Task: estimate the LAK on r2SCAN geometries result for an O atom (bonded to 3 In; to 3 In and 1 Ga without the defect; 2.96 Å from the defect) at an O vacancy holding one H (charge -1; as H on metal; the missing O was bonded to 4 In; nearest metals In at 2.0 Å, In at 2.1 Å, In at 2.3 Å, In at 2.4 Å and In at 3.8 Å) in non-crystalline In-Ga oxide of metal composition In:Ga = 1:1 (remark: such values missed their lab check; a learned potential made the glass; it may ionize in a larger cell; metals trap two of the electrons, and in HSE06 such forms are almost never as stable as charge +1).
Answer: C_Q (e²qQ/h) of ¹⁷O 1.72 MHz